Cs$_2$FI [R-3m, rhombohedral] by vdW-DF-cx => hole effective mass (harmonic mean over directions) 1.248 m_e, G$_H$ 7.21 GPa, Hill-averaged Young's modulus 18.87 GPa, elastic modulus C$_{11}$ 21.78 GPa, elastic modulus C$_{12}$ 11.87 GPa
N-phase sodium niobate, ε_[0001] = +0.75%, uniaxial by optB86b-vdW (remark: doubtful) => hole effective mass (harmonic mean over directions) 2.833 m_e
silver sulfide (Ag$_2$S) [Pn-3m, cubic] by PBE+D3 (remark: doubtful) => hole effective mass (harmonic mean over directions) 0.612 m_e, G$_H$ 2.69 GPa, Hill-averaged Young's modulus 7.94 GPa, elastic modulus C$_{11}$ 57.12 GPa, elastic modulus C$_{12}$ 54.54 GPa [expt.: Ag2S (β): hole mass = 0.23 m_e]
Ga2AlSbAs2 [Imm2] by PBE+D4 => hole effective mass (harmonic mean over directions) 0.088 m_e